| Formula | System | Theory | Remark | Result |
|---|---|---|---|---|
| amorphous-phase InGaZnO4 | Ga atom (with a share of the trapped electrons; neighbours O at 1.87, 1.88 and 1.93 Å; nearest metal In at 2.95 Å; 3.69 Å from the defect) at interstitial H (charge -1; as a hydroxyl; nearest metals Ga at 2.2 Å, Ga at 2.5 Å, Ga at 2.7 Å, Zn at 2.8 Å and In at 3.0 Å) | HSE06 ΔSCF on r2SCAN geometries | not checked against measurements; a learned potential made the glass; metals trap two of the electrons, and in HSE06 such forms are almost never as stable as charge +1; includes a lasting rearrangement of the glass; without the cell's charged background, about 0.2 eV higher per unit of positive charge | ΔBE(Ga 2p) relative to the Ga mean in the defect-free film -0.53 eV |
| a-Al2O3 on a-InGaZnO4 | Ga atom (bonded to 4 O at 1.83 to 1.89 Å; 2.6 Å from the defect's centre; 0.8 Å into the amorphous InGaZnO4 from the interface) at an O vacancy with added 2 H (charge +4; 1.8 Å into the amorphous InGaZnO4 from the interface) in a stack | r2SCAN ΔSCF on HSE06 geometries | atoms' shifts narrowly missed their lab check; one small model of the interface; includes a wider rearrangement of the stack; atoms move off their sites; the passivant doesn't stay bonded at the defect; the defect has rebonded away from its first site | gallium 2p binding energy minus its average over the interior of the amorphous InGaZnO4 lacking the defect 1.02 eV |
| In-Ga-Zn oxide (amorphous, 2:1:1 metal atomic ratio) | Ga atom (neighbours O at 1.83, 1.84, 1.89, 2.02 and 2.25 Å; nearest metal Zn at 2.96 Å), defect-free, melt-quenched sample 6 | LAK ΔSCF on r2SCAN geometries | not checked against measurements; a learned potential made the glass | ΔBE(Ga 2p) relative to the Ga mean in the defect-free film -0.25 eV |
| amorphous In-Ga-Zn oxide (In:Ga:Zn = 2:2:1) | Ga atom (with a share of the trapped electrons; neighbours O at 1.90, 1.94 and 1.98 Å; nearest metal In at 2.64 Å; 3.4 Å from the defect) at interstitial H (charge -1; as a hydroxyl; nearest metals Zn at 2.3 Å, Ga at 2.4 Å, Ga at 2.4 Å, In at 2.8 Å and In at 2.9 Å) | HSE06 ΔSCF on r2SCAN geometries | not checked against measurements; a learned potential made the glass; it may ionize in a larger cell; metals trap two of the electrons, and in HSE06 such forms are almost never as stable as charge +1; without the cell's charged background, about 0.2 eV higher per unit of positive charge | ΔBE(Ga 2p) relative to the Ga mean in the defect-free film -0.60 eV |
| zincite (zinc monoxide) | Ga replacing Zn adjacent to Mg replacing Zn, charge +1, atom: Ga with 4 O at 1.87 to 1.88 Å, part of the defect | PBEsol ΔSCF on r2SCAN geometries | such values missed their lab check, which had only other elements | ΔEB(Ga 2p) relative to Ga_Zn (q = +1) 0.01 eV |
| amorphous-phase Ga2O3 | Ga atom (with a share of the trapped electrons; neighbours O at 1.87 and 1.91 Å; H at 1.66 Å; nearest metal Ga at 2.41 Å; 1.66 Å from the defect) at an O vacancy holding one H (charge -1; as H on metal; the missing O was bonded to 4 Ga; nearest metals Ga at 1.9 Å, Ga at 2.1 Å, Ga at 2.2 Å, Ga at 2.3 Å and Ga at 3.2 Å) | HSE06 ΔSCF on r2SCAN geometries | not checked against measurements; a learned potential made the glass; metals trap two of the electrons, and in HSE06 such forms are almost never as stable as charge +1; without the cell's charged background, about 0.2 eV higher per unit of positive charge | ΔBE(Ga 2p) relative to the Ga mean in the defect-free film -0.45 eV |
| hexagonal gallium mononitride | native N interstitial adjacent to a native N interstitial, charge 0, atom: Ga with 5 N at 1.98 to 2.04 Å, 2.0 Å from the defect | r2SCAN ΔSCF | such values missed their lab check, which had only other elements | ΔEB(Ga 2p) relative to the perfect crystal -0.27 eV; initial-state contribution to the Ga 2p core-level shift relative to the perfect crystal -0.29 eV; ΔEB(Ga 2p) due to final-state effects (vs. the pristine host) 0.02 eV |
| In-Ga-Zn oxide (amorphous, 3:1:2 metal atomic ratio) | metal with a share of the trapped electrons at an O vacancy (charge 0) | r2SCAN ΔSCF | not checked against measurements; a learned potential made the glass; some sites include a lasting rearrangement of the glass | average Ga 2p binding energy shift for 5 sites occupied by Ga, with respect to the Ga average in the defect-free film -0.29 eV; ΔEB(Ga 2p) relative to the Ga average in the defect-free film (minimum of 5 Ga sites) -0.56 eV; Ga 2p chemical shift with respect to the average Ga 2p binding energy in the defect-free film, highest of 5 sites where that atom is gallium -0.11 eV; 1-sigma scatter of the Ga 2p core-electron binding energy shift (ΔCEBE) across 5 sites where the atom concerned is gallium 0.22 eV |
| amorphous Ga-Zn mixed oxide with a molar Ga-to-Zn ratio of 2:1 | Ga atom (neighbours O at 1.82, 1.87, 1.88 and 2.26 Å; H at 1.79 Å; nearest metal Zn at 2.90 Å; 1.76 Å from the defect) at an O vacancy holding one H (charge +1; as H on metal; the missing O was bonded to 3 Ga; nearest metals Ga at 1.8 Å, Ga at 2.0 Å, Ga at 2.3 Å, Zn at 3.2 Å and Ga at 3.3 Å) | LAK ΔSCF on r2SCAN geometries | not checked against measurements; a learned potential made the glass; without the cell's charged background, about 0.2 eV higher per unit of positive charge | ΔBE(Ga 2p) relative to the Ga mean in the defect-free film 0.13 eV |
| In-Ga-Zn oxide (amorphous, 1:3:2 metal atomic ratio) | Ga atom (with a share of the trapped electrons; neighbours O at 1.86, 1.97, 1.99 and 1.99 Å; nearest metal In at 2.78 Å; 1.85 Å from the defect) at an O vacancy (charge 0; the missing O was bonded to 2 In and 1 Ga; nearest metals In at 1.6 Å, Ga at 1.9 Å, In at 2.0 Å, Ga at 3.2 Å and Ga at 3.2 Å) | LAK ΔSCF on r2SCAN geometries | not checked against measurements; a learned potential made the glass | ΔBE(Ga 2p) relative to the Ga mean in the defect-free film 0.27 eV |